hafnium oxide (HfO$_{2}$) (No. 29), nitrogen incorporated on the oxygen sublattice neighboring scandium incorporated on the hafnium sublattice, charge +1, spin 1/2, on the O site with 3 Hf at a mean 2.10 Å, about C1 symmetry, nucleus: Hf with 7 O at 2.05 to 2.41 Å, 3.22 Å from the atom with the most spin / DFT-HSE06 (remark: the electron may be partly the host's own; the isotropic part lacks core polarization) / ¹⁷⁷Hf HFC principal value A$_{ii}$ (lowest in magnitude): 16.8 MHz / principal component of A(¹⁷⁷Hf) with the second-largest magnitude: 17.0 MHz / hafnium-177 hyperfine interaction tensor eigenvalue farthest from zero: 22.7 MHz